Computed values

SiOCH model surface of methylated a-SiO₂ (2.8 Si-CH₃/nm², 1.4 OH/nm²), inhibitor layer of (tert-butyl)(dimethylamino)dimethylsilane (bound by SiMe2(tBu)(NMe2) + H* → SiC6H15* + C2H7N), 1.45 nm² cell by r²SCAN+rVV10 (remark: this method missed its lab check on layers' densities and losses; one more molecule would fit; one patch of a glass that a learned potential made; the slab may have a lower form) → saturation coverage (until sites run out or further molecules gain over 0.6 eV less than the first) 0.7 molecules per nm²
amorphous HfO₂ slab terminated by 6.7 F per nm², inhibitor layer of aniline (bound by aniline → aniline*), 1.19 nm² cell by ωB97M-V//r²SCAN+rVV10 (remark: r2SCAN+rVV10 missed its lab check on layers' densities and losses; one patch of a glass that a learned potential made; the slab has a lower form) → saturation coverage (until sites run out or further molecules gain over 0.5 eV less than the first) 3.3 molecules per nm²